1. SrZnO2 in Pnma, (101) surface: r²SCAN semilocal ionisation energy 4.43 eV, semilocal electron affinity 1.66 eV